DFT results

CuCNH2S2 (space group P212121) | DFT-r2SCAN | Cu-site Vzz: 2.61 ×10²¹ V/m² | asymmetry parameter of the electric field gradient at Cu: 0.59 | modulus of the copper nuclear quadrupole coupling e²Qq/h: 13.9 MHz | highest nuclear quadrupole resonance frequency of copper: 7.33 MHz | C-site Vzz: 2.71 ×10²¹ V/m² | asymmetry parameter of the electric field gradient at C: 0.03